Computed values

When 2H-silver aluminum oxide (+1% uniaxial strain along [0001]) is calculated with r2SCAN meta-GGA, the lowest optical phonon at the zone centre (negative if imaginary) is 52.37 cm⁻¹, the mean electronic relative permittivity is 5.351, the long-wavelength refractive index (mean over directions) is 2.313 and the birefringence (extraordinary less ordinary index) is -0.066.
When Rb2TlInBr4 (P2/m) is calculated with DFT (PBEsol) (remark: doubtful), the hole mass (harmonic mean over directions) is 1.888 m_e.
We ran DFT (PBEsol) on AgCuSn (Pmc21) and found that its density of states within about 0.4 eV of the Fermi level is 0.335 states/eV per atom, its highest zone-centre vibration of the computed cell is 205.9 cm⁻¹, its Drude plasma energy (mean over directions) is 6.316 eV and its resistivity times mean free path, ρλ (mean over directions) is 11.83 10⁻¹⁶ Ω m².
When CdHg2SSe2 (Cmc21) is calculated with mBJ, the theoretical smallest direct gap is 0.877 eV.